Calculated properties

r2SCAN run on rhombohedral alumina (Al₂O₃) (No. 167), corundum structure, uniaxial strain perpendicular to (0001), in-plane lattice parameters fixed finished: distance between the Al-O neighbours that the load stretches most (at 0% tensile strain) = 1.967 Å, distance between the Al-O neighbours that the load stretches most (at 1.2% tensile strain) = 1.976 Å, distance between the Al-O neighbours that the load stretches most (at 3% tensile strain) = 1.988 Å, distance between the Al-O neighbours that the load stretches most (at 6% tensile strain) = 2.011 Å, distance between the Al-O neighbours that the load stretches most (at 9% tensile strain) = 2.038 Å, distance between the Al-O neighbours that the load stretches most (at 12% tensile strain) = 2.069 Å